## AgGaSSe, two-dimensional (2D) nanosheet
LDA results
calculated band gap: 0.00 eV

## TaNb3N4 (space group Pmm2)
HSE06 results
calculated band gap: 0.90 eV

## InGa5N6 (space group Cm), on the lattice of InAl5N6
r²SCAN results
calculated band gap: 2.10 eV

## Sc3InN4 (space group R-3m)
PBEsol results
calculated band gap: 0.59 eV

## SnMgO2 (space group P4mm)
LDA (VWN) results
calculated band gap: 1.45 eV

## MgZnO2 (space group Cm), +2.4% uniaxial strain along [010], other dimensions held
TPSS results
calculated band gap: 1.87 eV
measured: Mg0.5Zn0.5O (alloy): band gap = 4.5 eV (film)

## NaIO₂F₂ (space group Cmcm, #63), -1.2% (010) biaxial strain
HSE06@PBE results
calculated band gap: 5.62 eV

## ordered WS₀.₂₅Se₁.₇₅ (space group Pm, #6), -0.5% (001) biaxial strain
GFN1-xTB (tight binding) results
calculated band gap: 1.34 eV

## ordered Si₁.₅Ge₀.₅C (space group Cmc2₁, #36)
TPSS results
calculated band gap: 0.00 eV

## BaSiCS, sheet, on the lattice of PbSiCS
HSE06 results
calculated band gap: 0.24 eV

## SnO₂ (space group Fd3̄m, #227)
HSE06@PBE results
calculated band gap: 3.50 eV
measured: SnO2 (phase not stated): band gap = 3.6 eV (macroscopic bulk)

## TlIn2 (space group P6/mmm)
PBE results
calculated band gap: 0.00 eV

## CuAu-ordered Al₀.₅Ga₀.₅As (space group P4̄m2, #115), uniaxial strain ε = -0.5% along [100]
HSE06 results
calculated band gap: 1.91 eV

## KH2PO3S (space group Cm), +2% biaxial strain in the (100) plane
HSE06@PBE results
calculated band gap: 5.90 eV

## CsRbGe₂Br₆ (space group Pm, #6)
r²SCAN results
calculated band gap: 3.55 eV

## beta-Ge₃N₄
PBEsol results
calculated band gap: 1.79 eV